First-principles data

Au(001) on Na2O(110) (antifluorite structure) by r2SCAN+rVV10 (remark: this method failed a lab check: a work of adhesion's change between two substrates) => work of separation 1.15 J/m², work of adhesion (limited to the metal's work of cohesion) 1.15 J/m², wetting angle θ 100 °